C6CoCs2N6Rb in P2_1/c, No. 14, (0 0 1) surface plane, top layer a half-occupied layer of Cs2N2, then C by r2SCAN → occupied surface-state energy referenced to the valence band top 0.22 eV, direction-averaged surface stress (tensile positive) 0.0 N/m
BeO2Zn in I-42d, No. 122, (1 0 1) surface plane, top layer a half-occupied layer of O, then Zn by r2SCAN → occupied surface-state energy referenced to the valence band top 0.30 eV, unoccupied surface-state position below the conduction band edge 0.16 eV, direction-averaged surface stress (tensile positive) 0.9 N/m
CaSeO4 in I41/a, (001) surface, ending in 2 O over CaSe by r2SCAN → occupied surface-state energy referenced to the valence band top 0.17 eV, direction-averaged surface stress (tensile positive) 1.2 N/m
C12H10O2PbS2 in P2_1/c, No. 14, (1 0 2) surface plane, top layer H, then 2 H by r²SCAN+rVV10 → occupied surface-state energy referenced to the valence band top 0.10 eV, direction-averaged surface stress (tensile positive) 0.2 N/m